Formula & Symmetry & Method & Result \\
\hline
Pd3Pt2NiSiGe2 & Pm & GGA-PBEsol & atomic volume 14.2 Å³/atom \\
PdNiGe2 & P21/m & GGA-PBE & a 5.606 Å; lattice constant b 3.550 Å; lattice constant c 6.095 Å; ρ$_{calc}$ 8.497 g/cm3; average distance from each atom to its closest neighbor 2.418 Å; β (conventional cell) 90.29 ° \\